Calculated properties

According to PBEsol+DMFT, neutral Sn on the Au site (SnAu) in orthorhombic SnAuCo₂ (Pmmm, no. 47) (under +1% of biaxial strain in the (100) plane ({110} on the underlying tetragonal axes), 32-atom cell) has a largest lasting moment of a d shell in the paramagnet of 0.502 μB and a largest instantaneous moment of a d shell of 1.470 μB.
At the GAM level, orthorhombic InBiSe₃ (Pnma, no. 62) (remark: doubtful: it includes the strain energy of another functional's geometry) shows a formation energy of -0.28 eV per atom.
According to r²SCAN+SOC, a Hf substitutional on Sc (HfSc) in rhombohedral Ag₃Sc₂Mg₂ (R3̄m, no. 166) (1 in 8) has a density of states within about 0.4 eV of the Fermi level of 0.567 states/eV per atom.
According to PBEsol, orthorhombic ZnCd₃S₃Se (Pmm2, no. 25) has a volume of 24.1 Å³ per atom.
At the rev-vdW-DF2 level, a Sb substitutional on Sn (SbSn) (8-fold site) in orthorhombic Sn₃AgRh₄La₂ (C222, no. 21) (1 in 9) shows a density of states within about 0.4 eV of the Fermi level of 0.610 states/eV per atom.
At the DD-r²SCANH+SOC level, a neutral Pb vacancy in Sc2PbZrO6 (Pmn21) (40-atom cell) shows a computed widest gap near the Fermi level of 2.804 eV and a computed gap between filled and empty levels of 2.021 eV.
According to r²SCAN+rVV10, Pb substituting for Al (site 1 of 2) in D022 TiAl3 (I4/mmm) (1 in 27) has a substitution energy of 1.53 eV.
At the r2SCAN level, Ti6Ga2C (P4/mmm) shows a lattice constant a of 4.128 Å and a lattice constant c of 7.977 Å.